a mean-field microkinetic model on RPBE//rev-vdW-DF2 (worse than guessing on published processes) predicts that thermal ALD of Mo on Mo(110) from MoCp2Cl2, then O2, then NH3 (doses: 10 Pa for 2 s then 100 Pa for 10 s then 100 Pa for 10 s, with 5 s purges) (remark: this model missed its lab check; the precursor already loosens a ligand as it lands; the model has no sink for the precursor's carbon, so any that stays limits growth; saturation is unsure, as dense layers rebuild the surface; no growth of Mo, with solid Mo4O11 favoured; that may be false, as this functional puts deposition too far uphill) has a net Mo growth per cycle at 200 °C of 0.00 atoms/nm², a net Mo growth per cycle at 300 °C of 0.00 atoms/nm² and a net Mo growth per cycle at 400 °C of 0.00 atoms/nm².